First-principles data

SnCd3STe3 [Pm]; PBEsol; formation energy per atom: -0.31 eV atom⁻¹
Ga1 Ir2 Mg1 [P4/mmm], biaxial ε_∥ = +0.75%, (100) plane; r²SCAN+rVV10; calculated electronic band gap: 0.00 eV
Ni1 Pd4 [Fmmm]; PBEsol+DMFT; largest paramagnetic-state d-shell local moment at long times: 0.666 Bohr magnetons; largest instantaneous d-electron local moment: 1.072 Bohr magnetons; mass enhancement factor: 1.626
NaPd2 [Fd-3m]; HSE06; Voigt-Reuss-Hill Poisson ratio ν_VRH: 0.288; polycrystalline longitudinal elastic wave velocity v_l: 4.351 km/s; transverse sound velocity v_t of the polycrystalline aggregate: 2.375 km/s; Debye temperature Θ_D from the average sound velocity: 301.1 K
As1 Bi3 Ge2 Hg2 [C2]; PBEsol; calculated electronic band gap: 0.00 eV
Cs1 H1 I1 O1 Rb1 [Cm]; PBEsol; K_0: 13 GPa
Hf1 Mg1 N2 [R3̄m], [0001] axis strained uniaxially by -1.5%; r2SCAN; avg. transverse strain ε_T: 0.188 %
LiAg2Al [Fm-3m]; optB88-vdW; density of states within about 0.2 eV of the Fermi energy: 0.277 states/eV per atom; mean magnitude of the group velocity on the Fermi surface: 12.02 10⁵ m/s
CaAlNbIr2 [I-4m2]; PET-OMat-S (machine-learned potential); Voigt–Reuss–Hill shear modulus: 38.12 GPa; Young's modulus E in the Hill approximation: 104.3 GPa; elastic stiffness constant C11: 158.9 GPa; elastic stiffness constant C12: 107.2 GPa; elastic stiffness constant C13: 112.4 GPa; elastic stiffness constant C33: 214.8 GPa
Hf1 Ni3 [Pm3̄m]; PET-OMat-S (machine-learned potential); K_0: 177 GPa
Mg4 S1 Se3 [Pm3̄m], [110] axis strained uniaxially by -1.6%; BLYP; strain-induced change in total energy: 1.887 meV atom⁻¹; σ_uniaxial (tensile > 0): -1.753 GPa
Mg5 S1 Te4 [Imm2]; PBEsol; K_0: 39 GPa
Ge1 Si1 [P6̄m2]; r2SCAN; theoretical density: 3.925 g cm⁻³; mean NN distance: 2.380 Å; unit-cell parameter a: 3.906 Å; cell parameter along the c axis: 6.450 Å; shortest interatomic distance involving Si: 2.364 Å
Ag2 Cl6 Hf1 [P3̄1m]; PET-OMAD-S+D3(BJ) (machine-learned potential); V/N: 23.1 Å^3/atom
Ta2Zr2GeSi [P4mm]; PET-MAD-S 1.6 (machine-learned potential); Voigt–Reuss–Hill shear modulus: 43.99 GPa; Young's modulus E in the Hill approximation: 120.1 GPa; elastic stiffness constant C11: 184.2 GPa; elastic stiffness constant C12: 171.7 GPa; elastic stiffness constant C13: 71.07 GPa; elastic stiffness constant C33: 348.8 GPa
Nb4 Ta1 W1 [P2/m]; TM; V/N: 17.4 Å^3/atom
Ti3 W1 Zr2 [R3̄m]; r2SCAN; ρλ along the c-axis: 10.34 10⁻¹⁶ Ω m²
CdHgZn2S4 [Amm2]; PBEsol; K_0: 69 GPa
B2 Co1 Ni1 [Amm2]; PET-OMat-S (machine-learned potential); Voigt–Reuss–Hill shear modulus: 121.5 GPa; Young's modulus E in the Hill approximation: 317.7 GPa; Voigt-Reuss-Hill Poisson ratio ν_VRH: 0.308; polycrystalline longitudinal elastic wave velocity v_l: 7.743 km/s; transverse sound velocity v_t of the polycrystalline aggregate: 4.078 km/s; Debye temperature Θ_D from the average sound velocity: 681.2 K
Al1 Sr4 Zn1 [P4/mmm]; PBEsol; K_0: 20 GPa
C1 Mo2 Si2 [P6₃/mmc]; PBEsol; V/N: 13.6 Å^3/atom
HfNi6Sn [P4/mmm]; PBEsol; elastic stiffness constant C33: 280.4 GPa; elastic stiffness constant C44: 119.8 GPa; Voigt-Reuss-Hill Poisson ratio ν_VRH: 0.293; polycrystalline longitudinal elastic wave velocity v_l: 5.447 km/s; transverse sound velocity v_t of the polycrystalline aggregate: 2.949 km/s; Debye temperature Θ_D from the average sound velocity: 423.0 K
La3 N1 O1 S1 Se1 [Cm]; r²SCAN+D3(BJ)-ATM (remark: doubtful: it includes the strain energy of another functional's geometry); formation energy per atom: -2.66 eV atom⁻¹
Ba1 Ga3 In1 [I4̄m2]; r2SCAN (remark: without LO-TO splitting); highest-frequency Γ mode without LO–TO splitting: 203 cm-1
Al3 Ga1 N4 [P4̄3m], biaxial ε_∥ = -0.75%, (001) plane; PBEsol (remark: without LO-TO splitting); highest-frequency Γ mode without LO–TO splitting: 712 cm-1
hafnon (HfSiO₄), biaxial ε_∥ = -2%, (110) plane; r²SCAN0; calculated electronic band gap: 8.51 eV; vs experiment: unstrained HfSiO4 (amorphous): band gap 6.0 eV
B1 In4 N1 P4 [R3m]; PET-OMAD-S (machine-learned potential) (remark: without LO-TO splitting); highest-frequency Γ mode without LO–TO splitting: 698 cm-1
Cs4Si2As3P [Cm]; HSE06; polycrystalline longitudinal elastic wave velocity v_l: 2.653 km/s; transverse sound velocity v_t of the polycrystalline aggregate: 1.485 km/s; Debye temperature Θ_D from the average sound velocity: 149.4 K
C2 Ir1 [Immm]; MS-B86bl; density of states within about 0.4 eV of the Fermi energy: 0.341 states/eV per atom
In2 S1 Se5 [P1], [001] axis strained uniaxially by +2%; r²SCAN+D3(BJ); V/N: 28.3 Å^3/atom
Y2CN2O2 [P63/mmc], +2.25% uniaxial strain along [0001], other dimensions held; HSE06; calculated electronic band gap: 5.14 eV
Ag2Ni5 [I4/mmm]; r2SCAN (remark: doubtful); Voigt–Reuss–Hill shear modulus: 57.86 GPa; Young's modulus E in the Hill approximation: 155.3 GPa; elastic stiffness constant C11: 265.7 GPa; elastic stiffness constant C12: 93.45 GPa; elastic stiffness constant C13: 143.9 GPa; elastic stiffness constant C33: 188.8 GPa